KBaMnO3 (space group Cmce) by PBE+U → highest spin moment of any atom 3.810 μB
TiCu (space group Amm2), [100] axis strained uniaxially by -1% by DFT-PBE → DOS near EF (about ±0.2 eV) 1.053 states/eV per atom, strain energy per atom 0.597 meV/atom, uniaxial tensile stress (negative in compression) -1.121 GPa
SnGe9 (space group Imm2), ε_biax = -1% in the (100) plane by DFT-PBE → DOS near EF (about ±0.2 eV) 0.033 states/eV per atom, strain energy per atom 2.076 meV/atom, average in-plane stress (tensile positive) -1.306 GPa
LiPt (space group P-6m2) by WC → DOS near EF (about ±0.2 eV) 0.302 states/eV per atom, mean carrier speed at the Fermi energy 8.743 10⁵ m/s, Drude plasma energy ħω_p averaged over directions 6.898 eV, bare in-plane plasma frequency ωp,ab 8.115 eV, ωp ∥ c 3.326 eV, (ρλ)_avg over directions 9.693 10⁻¹⁶ Ω m²